1. aluminum niobate (AlNbO4) in Pnc2: MACE-MPA-0+D3(BJ) (machine-learned potential) lowest optical phonon at the zone centre (negative if imaginary) 132.2 cm⁻¹